Computed values

crystal; space group; system; theory; remark; result
Li₂TlAsS₄; I4̄2m; (100) face, 9.9 Å thick film; DFT (r2SCAN); -; electron affinity (EA) 4.2 eV
In₃Ga₅P₅As₃; Pmm2; V(P)⁰ (site 1 of 5), relative to the pure elements, supercell of 32 atoms; r²SCAN+D3(BJ); -; ΔE_f 3.0 eV
Mn₂Ge; I4/mmm; (100) face, 8.8 Å thick film; hybrid DFT (HSE06); -; magnetic moment 2.7 μB/atom
AuIn; P6₃/mmc; -; hybrid DFT (HSE06); -; "DOS within ~0.2 eV of E_F 0.364 states/eV per atom; average Fermi velocity 11.99 10⁵ m/s"
TaW2Mo2; R-3m; (0001) surface, 4.6 Å film; r²SCAN+SOC; -; work function φ 3.9 eV
Mn2Fe4Pt3Ni3; P4mm; Cu substituting for Ni (site 3 of 3), 16.7% Cu; DFT (PBEsol); doubtful: differences from other cells or methods may come from unequal k-meshes, smearings or other settings; "total spin moment per cell 41.24 μ_B; largest single-site spin moment (m_max) 3.370 μ_B"
NiAgCu₂; R3̄m; (112̄0) face, 6.6 Å thick film; DFT (r2SCAN); -; surface energy γ 1.5 J/m2
Hf₂Nb₂In; I4/mmm; Al(In), sublattice concentration 1/5; hybrid DFT (HSE06); -; DOS within ~0.4 eV of E_F 0.723 states/eV per atom
LaAg₉Zn₃; P1̄; Zn(Ag)⁰ (14-fold site), supercell of 26 atoms; DFT (r2SCAN); -; "average nearest-neighbor outward relaxation at the defect site -0.018 Å; maximum displacement of a host atom from its unrelaxed position 0.148 Å"
Pd₃Au₂In₂; R3̄m; -; r²SCAN+SOC; -; DOS within ~0.4 eV of E_F 0.332 states/eV per atom
Sr2BiSbO6; R3; -; MACE-MPA-0+D3(BJ) (machine-learned potential); doubtful: the cell and its end members may not have kept one structure; energy relative to the composition-weighted average of SrBiO₃ and SrSbO₃ in their R3 forms -133.0 meV per atom
Sr₂OTe; Cmcm; (110) face, 8.1 Å thick film; HISS+SOC; -; calculated direct band gap 3.033 eV